Formula	Symmetry	System	Functional	Result
Fe5Ni2	I4/mmm	-	DFT (r2SCAN)	average vacancy-set energy 1.53 eV
Al4Sb3As	P-43m	-	r²SCAN+rVV10	formation enthalpy -0.3 eV/atom
NaAu6Ga4	P-6m2, hexagonal	-	DFT (r2SCAN)	volume 18 Å^3/atom
La2Pd3Cd	Pnma	-	DFT (r2SCAN)	net magnetization 0.0 Bohr magnetons per atom
black dioptase (CuSiO3)	-	(10-11) facet	r²SCAN+U	surface formation energy 0.7 J/m²
Hf2Al5Ge	P4/mmm	-	DFT (r2SCAN)	computed energy gap 0.0 eV
YTiNbO6	P21/c	(131) surface	DFT (r2SCAN)	IP 7.0 eV
NbFeAl	Cmcm, orthorhombic	-	BEEF-vdW	volume 15 Å^3/atom